Relaxed structures from a DFT study of the aqueous half-reaction [TiF3(OH)(H2O)2] + e⁻ ⇌ [TiF3(OH)(H2O)2]⁻

They can include metastable forms and fragments. Learned potentials proposed many of the starting structures.

A dissolved species (3 F, 5 H, 3 O and 1 Ti atoms, charge -1, doublet), relaxed in B3LYP-D4 in a continuum of water:
12
pbc="F F F"
Ti 0.488 -0.05 -0.005
F 2.039 -0.405 1.127
F 0.308 1.797 0.434
F -0.056 -1.864 -0.221
O 1.552 0.143 -1.655
O -1.399 0.362 -1.249
O -0.908 -0.256 1.866
H -1.485 -0.192 -2.042
H 2.505 0.029 -1.527
H -0.929 -1.153 2.235
H -1.454 1.275 -1.574
H -0.661 0.315 2.611

A dissolved species (3 F, 3 H, 2 O and 1 Ti atoms, charge -1, doublet), relaxed in B3LYP-D4 in a continuum of water:
9
pbc="F F F"
Ti 0.095 0.647 0.223
F -1.298 1.595 -0.624
F 1.209 2.228 0.445
F 0.395 0.053 1.987
O -1.176 -1.171 -0.048
O 1.244 -0.232 -1.072
H 2.035 0.275 -1.311
H -1.804 -1.404 0.654
H -0.699 -1.991 -0.254

A dissolved species (3 F, 1 H, 1 O and 1 Ti atoms, charge -1, doublet), relaxed in B3LYP-D4 in a continuum of water:
6
pbc="F F F"
Ti 0.386 -0.161 0.102
F 0.474 -0.488 1.953
F 1.725 0.535 -1.022
F 0.284 -1.931 -0.536
O -1.006 1.121 -0.046
H -1.862 0.924 -0.452

A dissolved species (3 F, 5 H, 3 O and 1 Ti atoms, charge -1, doublet), relaxed in B3LYP-D4 in a continuum of water:
12
pbc="F F F"
Ti -0.523 -0.245 -0.196
F 0.272 -0.157 -1.925
F -1.623 -1.82 -0.548
F -0.598 -0.377 1.709
O 0.828 1.547 0.259
O 1.321 -1.656 0.161
O -1.997 1.035 -0.467
H 2.069 -1.466 -0.427
H 0.883 1.722 1.212
H -2.843 0.627 -0.705
H 0.527 2.383 -0.131
H 1.683 -1.594 1.059

A dissolved species (3 F, 5 H, 3 O and 1 Ti atoms, charge -1, doublet), relaxed in B3LYP-D4 in a continuum of water:
12
pbc="F F F"
Ti -0.698 -0.327 -0.145
F -0.272 0.435 -1.84
F -0.588 -0.563 1.743
F -2.629 -0.064 -0.242
O -0.863 -2.216 -0.689
O 1.584 -0.583 -0.012
O -0.502 1.924 0.491
H 1.951 -0.406 0.869
H -0.023 -2.694 -0.745
H 0 2.45 -0.151
H 2.082 -0.007 -0.615
H -0.042 2.052 1.336

A dissolved species (3 F, 3 H, 2 O and 1 Ti atoms, charge -1, doublet), relaxed in B3LYP-D4 in a continuum of water:
9
pbc="F F F"
Ti 0.095 -0.03 -0.878
F 1.436 -1.352 -0.815
F -1.763 0.012 -1.197
F 0.584 0.596 -2.65
O -0.521 -0.924 1.122
O 0.659 1.577 0.05
H 0.196 -1.005 1.772
H -1.225 -0.44 1.585
H 0.539 1.566 1.012

A dissolved species (3 F, 5 H, 3 O and 1 Ti atoms, charge -1, doublet), relaxed in B3LYP-D4 in a continuum of water:
12
pbc="F F F"
Ti -0.605 0.44 -0.494
F -1.729 2.024 -0.3
F 0.847 1.336 -1.368
F -1.474 -0.151 -2.145
O -1.621 -0.61 0.784
O 0.705 -1.426 -0.671
O 0.611 1.145 1.36
H 1.572 1.157 1.225
H -1.333 -1.494 1.05
H 1.447 -1.468 -0.046
H 0.472 0.6 2.151
H 1.107 -1.553 -1.546

A dissolved species with 12 outer waters (3 F, 29 H, 15 O and 1 Ti atoms, charge -1, doublet), relaxed in B3LYP-D4 in a continuum of water:
48
pbc="F F F"
Ti 0.315 -0.686 1.032
F 2.033 -1.044 1.999
F 0.167 1.08 1.76
F 0.176 -2.522 0.504
O 1.185 -0.103 -0.666
O -1.692 -0.336 0.129
O -0.827 -1.326 2.897
H -1.905 -0.864 -0.68
H 2.134 0.119 -0.661
H -1.619 -1.894 2.718
H -1.909 0.6 -0.098
H -0.237 -1.828 3.502
O -2.216 2.302 -0.447
H -2.071 2.735 0.433
H -3.089 2.586 -0.757
O 0.182 2.052 -1.828
H -0.682 2.24 -1.399
H 0.525 1.224 -1.369
O -3.033 -2.823 2.289
H -3.768 -2.21 2.134
H -2.802 -3.181 1.394
O 0.373 -1.365 -2.898
H 0.719 -0.934 -2.065
H 0.261 -0.611 -3.519
O -2.078 -3.808 -0.086
H -1.19 -3.454 0.152
H -2.318 -3.248 -0.853
O 1.379 -2.446 4.166
H 1.779 -1.927 3.427
H 1.656 -1.991 4.975
O -1.423 3.181 1.988
H -0.815 2.403 2.006
H -2.05 3.029 2.712
O -2.142 -1.85 -2.093
H -1.228 -1.714 -2.473
H -2.763 -1.503 -2.751
O -0.014 1.032 -4.346
H -0.006 1.483 -3.462
H -0.927 1.111 -4.661
O 2.393 3.505 -1.22
H 2.646 4.039 -1.987
H 1.532 3.079 -1.47
O 3.816 1.201 -0.803
H 3.387 2.07 -1.007
H 4.509 1.084 -1.469
O 4.141 0.624 1.904
H 3.382 0.006 1.988
H 4.116 0.882 0.957

A dissolved species with 12 outer waters (3 F, 29 H, 15 O and 1 Ti atoms, charge -1, doublet), relaxed in B3LYP-D4 in a continuum of water:
48
pbc="F F F"
Ti 0.775 0.514 -0.431
F 2.549 0.446 0.418
F 0.53 2.389 -0.135
F 0.636 -1.386 -0.552
O 1.612 0.781 -2.243
O -1.263 0.417 -1.411
O -0.232 0.327 1.617
H -1.235 -0.214 -2.181
H 1.024 1.223 -2.874
H -0.742 -0.495 1.809
H -1.626 1.271 -1.772
H 0.326 0.497 2.422
O 2.294 -3.259 2.83
H 1.978 -3.431 3.729
H 1.483 -3.313 2.258
O -1.96 -1.794 2.059
H -2.408 -1.731 2.916
H -2.584 -1.41 1.394
O 4.145 1.565 -2.539
H 3.19 1.281 -2.447
H 4.295 1.621 -3.493
O 1.603 -1.523 -3.599
H 1.693 -0.672 -3.078
H 1.985 -1.33 -4.468
O 0.146 -3.369 1.157
H 0.385 -2.701 0.474
H -0.644 -2.964 1.576
O -2.668 1.767 1.828
H -3.165 1.126 1.281
H -1.772 1.366 1.853
O 1.313 0.789 3.789
H 0.962 0.359 4.584
H 2.09 0.233 3.51
O -1.128 -1.382 -3.425
H -1.495 -1.06 -4.262
H -0.154 -1.479 -3.589
O -1.735 3.791 0.175
H -0.839 3.39 0.096
H -2.194 3.16 0.779
O -2.379 2.728 -2.243
H -2.208 3.225 -1.4
H -1.874 3.2 -2.922
O 3.303 -0.673 2.693
H 3.061 -0.313 1.804
H 2.955 -1.596 2.71
O -3.346 -0.434 0.159
H -4.067 -0.763 -0.398
H -2.619 -0.171 -0.461
